Computed values

- RuNi2Ga3 [P4/mmm], Mn incorporated on the Ni sublattice, 1 in 8: hybrid DFT (HSE06) N(E) within ~0.4 eV of EF 0.269 states/eV per atom, DOS spin polarization near EF -0.98 %, cell spin magnetic moment 3.77 Bohr magnetons, maximum local spin moment 3.900 Bohr magnetons
- Sc4CN [C2/m]: DFT (PBEsol) ΔHf -0.97 eV per atom
- Mn3Co7 [P4/mmm]: MEAM (force field) (remark: not the ground state) lowest zone-center optical phonon frequency (negative if imaginary) 57.63 cm⁻¹
- vanadium dioxide (VO2) [I4/m], (1 0 0) surface plane, 10.0 Å film: HSE03 magnetic moment 0.33 μ_B/atom